{"compound": "Ba2CoVO6", "space_group": "Fm-3m", "method": "PBEsol", "remark": "doubtful", "Poisson's ratio νH in the Hill approximation": 0.210, "vL (polycrystal) [km/s]": 5.041}
{"compound": "YGaGe(11-20) surface", "space_group": "P3m1", "system": "film 6.2 angstroms in thickness", "method": "r2SCAN+D3(BJ)-ATM", "remark": "doubtful: the cell's symmetry or starting geometry may have kept it from a lower structure", "workfunction [eV]": 4.18}